Task: estimate the rev-vdW-DF2 result for BH₃* on Ni(111) (remark: this method missed its lab check on binding energies).
Answer: harmonic Gibbs free energy of adsorption at 10 Pa and 200 °C -1.10 eV, harmonic Gibbs free energy of adsorption at 10 Pa and 300 °C -0.86 eV and harmonic Gibbs free energy of adsorption at 10 Pa and 400 °C -0.61 eV

Q: What does optB88-vdW//rev-vdW-DF2 give for MoOBr₄ adsorbed on the Si-terminated (101̄1) surface of hexagonal MoSi₂ (remark: the same calculation in rev-vdW-DF2 missed its lab check on binding energies; the surface itself rearranges)?
A: The harmonic Gibbs free energy of adsorption at 10 Pa and 200 °C is -1.99 eV, the harmonic Gibbs free energy of adsorption at 10 Pa and 300 °C is -1.69 eV and the harmonic Gibbs free energy of adsorption at 10 Pa and 400 °C is -1.40 eV.